r²SCAN on r²SCAN+rVV10 geometries run on O-precovered Ru(0001) (0.25 ML, hcp sites, 2×2), surface Ru atom (bonded to 9 Ru, and to Cl of the adsorbate; 1.2 Å below the adsorbate-free surface's top heavy atom; one of 2 alike) beside intact adsorbed AlMeCl2, coverage 0.99 per nm² finished: ground-state q_Bader(Ru) = 0.08 e, final-state partial charge on Ru from Bader analysis, including the charge of the core hole = -0.20 e